Calculated properties

[GGA-PBEsol] tetragonal HfCuSiP in P4/nmm (remark: without LO-TO splitting): highest optical phonon frequency at Γ = 355 cm⁻¹
[PET-OMAD-S (machine-learned potential)] rhombohedral ordered CdSe0.8Te0.2 in R3m (remark: without LO-TO splitting): highest optical phonon frequency at Γ = 194 cm⁻¹
[rVV10] trigonal Ti2PtSSe5 in P3m1, 4 GPa (remark: without LO-TO splitting): highest optical phonon frequency at Γ = 321 cm⁻¹
[GFN1-xTB (tight binding)] trigonal Ge3C in P-3m1 (remark: without LO-TO splitting): highest optical phonon frequency at Γ = 526 cm⁻¹
[PET-OMAD-S (machine-learned potential)] trigonal In2Ga2NSb3 in P3m1, in the In2Al2NSb3 lattice (remark: without LO-TO splitting): highest optical phonon frequency at Γ = 489 cm⁻¹
[r²SCAN+D3(BJ)] MgH4O2Cl2 in C2/m (remark: without LO-TO splitting): highest optical phonon frequency at Γ = 3605 cm⁻¹
[HSE06 hybrid DFT] orthorhombic Sr-La-Fe compound SrLaFe in Cmcm (remark: doubtful: it relaxed to a cell whose proportions differ from the given one's by over 8%; without LO-TO splitting): highest optical phonon frequency at Γ = 188 cm⁻¹
[HSE06+D3(BJ)] trigonal ZrSn2S2Se4 in P3m1 (remark: without LO-TO splitting): highest optical phonon frequency at Γ = 339 cm⁻¹